{"formula": "diamond cubic Si", "sg": "Fd-3m", "case": "S on Si's site next to S on Si's site, charge +1, spin 1/2, about D3d symmetry, nucleus: Si with 4 Si at 2.35 to 2.37 Å, 3.8 Å from the atom with the most spin, mean of 12 alike", "xc": "hybrid DFT (HSE06)", "remark": "probably depends on the cell's size; sensitive to the k-mesh; the isotropic part lacks core polarization", "isotropic ²⁹Si hyperfine parameter A_iso [MHz]": -12.5, "²⁹Si anisotropic HFCC A_aniso (A∥ = A_iso + 2A_aniso) [MHz]": -0.52}
{"formula": "4H-SiC", "case": "Ga-for-Si substitution adjacent to a Mg-for-Si substitution, 4H polytype, charge -1, spin 1, on the hexagonal site of Si and the quasi-cubic site of Si, about C1 symmetry, nucleus: Si with 4 C at 1.81 to 1.89 Å, 1.81 Å from the atom with the most spin", "xc": "r²SCAN on HSE06 geometries", "remark": "the ground state is unsure; the isotropic part lacks core polarization", "isotropic ²⁹Si hyperfine parameter A_iso [MHz]": 15.3, "²⁹Si anisotropic HFCC A_aniso (A∥ = A_iso + 2A_aniso) [MHz]": -0.39}